DFT results

monoclinic ZrO2 (space group P21/c), Cl on O's site next to F on O's site, charge +1, spin 1/2, on the O site with 3 Zr at a mean 2.09 Å and the O site with 3 Zr at a mean 2.09 Å, about C1 symmetry, nucleus: O with 4 Zr at 2.17 to 2.26 Å, 2.17 Å from the atom with the most spin | hybrid DFT (HSE06) | principal ¹⁷O hyperfine value (smallest in size) 2.00 MHz | principal ¹⁷O hyperfine value (middle in size) 3.18 MHz | principal ¹⁷O hyperfine value (largest in size) -6.35 MHz | core-polarization part of the isotropic ¹⁷O hyperfine coupling 0.94 MHz